Computed values

The reaction O-Ni(iPr-amd)* + N2H4 → O-Ni(NHNH2)* + HiPr-amd (co-reactant's ligand exchange; following O-H* + Ni(iPr-amd)2 → O-Ni(iPr-amd)* + HiPr-amd; the grafted Ni is bonded to one O and one OH of the surface; iPr-amd = N,N'-diisopropylacetamidinato) on α-cristobalite SiO2(101) terminated by 4.9 non-geminal single silanol groups per nm² (1.63 nm² cell) was studied in ωB97M-V//r2SCAN+rVV10 (remark: r2SCAN+rVV10 missed its lab check on barriers; a higher saddle may lie on the way; a spin crossing wasn't calculated; the reference surface isn't in its lowest form; the reference surface relaxed to a lower form; the surface rearranged as it relaxed), where its E_a from the adsorbed state equals 1.14 eV, its E_TS relative to separated reactants equals 0.03 eV and its energy barrier of the reverse surface reaction, from adsorbed products equals 0.16 eV. Within r2SCAN+rVV10, the reaction Ga(C2H5)3(g) → Ga(C2H5)2* + C2H5* (dissociative adsorption) at two bonded surface atoms (bare Ge and bare Ge) on H/Ge(110) surface, H-covered everywhere but the reaction site (1.36 nm² cell) (remark: this method missed its lab check on barriers; a lower path may exist) is found to have an E_a from the adsorbed state of 0.16 eV, an E_TS relative to separated reactants of -0.68 eV, a ΔE‡_rev of 1.50 eV and a ΔE‡_overall, largest rise from any state to a subsequent one of 0.16 eV.